(101̄1)-oriented rhombohedral Ag₂Al₃ surface in R3̄m, 5.1 Å film by PBEsol => DOS within ~0.2 eV of EF 0.286 states/eV per atom